Computed values

formula, symmetry, case, theory, remark, specific surface energy [J/m²]
(110) TaRu₃Si₂ surface, "P4/mmm, no. 123", 8.2 Å thick layer, GGA-PBEsol, -, 2.41
(100) BaCdBiF surface, "P4/nmm, no. 129", 6.9 Å thick layer, rev-vdW-DF2, doubtful: it includes the strain energy of another functional's geometry, 0.59
(100) MgCd₂S₃ surface, "Cmc2₁, no. 36", 18.4 Å thick layer, r2SCAN-L, doubtful: it includes the strain energy of another functional's geometry, 0.44
(110) Sr₂Ni₃ surface, "Cmce, no. 64", 6.7 Å thick layer, HSE, doubtful: it includes the strain energy of another functional's geometry, 0.89
(010) YNbN₂ surface, "Pnma, no. 62", 6.5 Å thick layer, vdW-DF3-opt1, doubtful: it includes the strain energy of another functional's geometry, 2.29
Ti2MoMn3, P4/mmm, "(110) surface, 6.2 Å film", r²SCAN, doubtful, 2.26
(11-20) Zr₃N surface, "R-3c, no. 167", 14.0 Å thick layer, r2SCAN+D3(BJ)-ATM, -, 2.54
FeCoPdNi, P4mm, "(110) surface, 3.6 Å film", GGA-PBEsol, -, 2.28
(001) Ti₃Ga₂N surface, "P4₁32, no. 213", 8.5 Å thick layer, GGA-PBEsol, -, 2.31
(100) PtAu₃ surface, "I4/mmm, no. 139", 6.2 Å thick layer, DFT-LDA, doubtful: it includes the strain energy of another functional's geometry, 1.92
SnGeSeTe, Cc, "(010) surface, 12.6 Å film", MACE-MPA-0 (machine-learned potential), -, 0.17
In4AlP2Sb3, Cm, "(010) surface, 4.4 Å film", HSE, -, 0.40
RhCu2In, I-4m2, "(100) surface, 7.8 Å film", HSE, doubtful: it includes the strain energy of another functional's geometry, 1.44
Co2NiAl4, R3m, "(11-20) surface, 5.4 Å film", GGA-PBEsol, -, 1.87
(001) Ir₂Rh surface, "I4₁/amd, no. 141", 5.7 Å thick layer, DFT-LDA, doubtful: it includes the strain energy of another functional's geometry, 3.26
(10-10) delafossite RhPdO₂ surface, -, 5.2 Å thick layer, HISS, doubtful: it includes the strain energy of another functional's geometry, 2.32